Computed values

DD-r2SCAN run on monoclinic HfO2 (space group P21/c, monoclinic), S dopant on an O site neighboring a H interstitial, on the O site with 3 Hf neighbours at a mean 2.08 Å, net spin 0 μB at charge +3 and 1 μB at charge +2 (remark: it has rearranged away from the named sites; a lower electronic state was found; one charge is never the lowest (negative U); such values missed their lab check) finished: E_em for electron capture at q = +3 (vertical, if radiative) = 1.51 eV, vertical optical transition energy for electron ionization at q = +2 = 6.42 eV
r²SCAN run on monoclinic ZrO2 (space group P21/c, monoclinic), As dopant on an O site, on the O site with 3 Zr neighbours at a mean 2.09 Å, net spin 1 μB at charge +2 and 0 μB at charge +1 (remark: it has rearranged away from the named sites; one charge is never the lowest (negative U); such energies were too low in their lab check) finished: E_em for electron capture at q = +2 (vertical, if radiative) = 1.27 eV, vertical optical transition energy for electron ionization at q = +1 = 3.06 eV
DD-r2SCAN run on wurtzite AlN (space group P63mc, hexagonal), Ti dopant on an Al site neighboring a H interstitial, net spin 0 μB at charge 0 and 1 μB at charge -1 (remark: such values missed their lab check) finished: E_em for electron capture at q = 0 (vertical, if radiative) = 1.30 eV, vertical optical transition energy for electron ionization at q = -1 = 2.92 eV, vertical photoluminescence energy for hole capture at charge -1 = 3.73 eV, vertical valence-band-to-defect transition energy, initial charge 0 = 5.34 eV